Computed values

compound & symmetry & case & method & result & lab value \\
\hline
ZnSiO₃ (zinc metasilicate) & Pm3̄m & - & DFT-LDA & lowest q = 0 optical phonon frequency ν_opt (minus sign if imaginary) -277.8 cm-1 & - \\
Pb5SnTe6 & C2/m & +1.5% biaxial strain in the (100) plane & HSE & lowest q = 0 optical phonon frequency ν_opt (minus sign if imaginary) -35.54 cm-1 & - \\
hexagonal gallium(III) sulfide & - & biaxially strained by -1% in the (112̄0) plane & GGA-PBEsol & lowest q = 0 optical phonon frequency ν_opt (minus sign if imaginary) 42.46 cm-1; relative permittivity εr (electronic contribution, averaged over directions) 6.348; isotropically averaged refractive index n(λ → ∞) 2.519 & unstrained Ga2S3 (γ, F-43m): electronic permittivity = 5.8 (298 K, infrared reflectivity) \\
Ba₄AsI₅ & C2/m & - & r²SCAN & lowest q = 0 optical phonon frequency ν_opt (minus sign if imaginary) 18.49 cm-1 & - \\